Calculations on the etch step *NbF4 + *F → NbF5(g) (the Nb is an adatom, and takes F from the terrace) on Nb(110) at a terrace loading of 0.8 F/nm² (1.23 nm² cell) with r²SCAN+rVV10 yield a Bader charge on the reacting Nb atom in the transition state of 1.45 e.